Simulation summary

Task: estimate the MACE-MPA-0 (machine-learned potential) result for Bi2Na3PS6 [P-3m1].
Answer: formation energy -0.60 eV atom⁻¹